DFT results

With DD-r2SCANH with spin-orbit coupling, we obtain for Ba2ZnP2 in Ibam, #72 a DD-r2SCANH minimum direct gap minus fundamental gap of 0.13 eV.